Formula; Symmetry; Functional; Remark; Magnetic moment [μB per atom]
As5Mg2Sn2Tl; P-4; r2SCAN+rVV10; -; 0.00
In7P8Tl; P3m1; r2SCAN+rVV10; -; 0.00
Ag2Cl2Pt4Sb6Sr7; R-3m; r2SCAN+rVV10; -; 0.00
Fe2Ga5NbNi8; P4/mmm; r²SCAN; -; 0.00
Al4GeO8; C2/m; r²SCAN; -; 0.00
AsNZr; Cmcm; r²SCAN; -; 0.00
Al2Sc; P6/mmm; r²SCAN; -; 0.00
OsSSb; Fdd2; r2SCAN+rVV10; -; 0.00
O13Ta2Ti3Zn2; P-1; r²SCAN; -; 0.00
SSe4Si5Ti5; P4/n; r²SCAN; -; 0.00
MoN2Pt; P-6m2; r²SCAN; the magnetic order is undecided; 0.10
IrKO6SrTa; F-43m; r²SCAN; -; 0.10
BiO4Ti2; C2/c; r²SCAN; -; 0.00
PtGe (platinum monogermanide); P213; r²SCAN; -; 0.00
Al4Si5Y3; R-3m; r²SCAN; -; 0.00
AsBeNa; P63/mmc; r2SCAN+rVV10; -; 0.00
As2Ga8In4O23; P321; r2SCAN+rVV10; -; 0.00
Bi6O8Te; R-3; r²SCAN; -; 0.00
Mo6NbS8; P-1; r²SCAN; -; 0.00
Ca6Ga5Mg; Cmmm; r²SCAN; -; 0.00
Sc2Ge; Pnma; r²SCAN; -; 0.00
AlN6Sc5; C2/m; r²SCAN; -; 0.00
BaTiN2; Cmce; r²SCAN; -; 0.00
CsGaP4Si3; P21/m; vdW-DF-cx; -; 0.00